Computed values

Within DFT (r2SCAN), C13H6F3I2N in P212121 (at 6 GPa) is found to have a theoretical band gap of 1.81 eV.
In3ScS6 in R-3, rhombohedral (+0.5% biaxial strain in the (10-10) plane) was studied in PET-OMat-S (machine-learned potential), where its volume equals 22.6 Å³ per atom.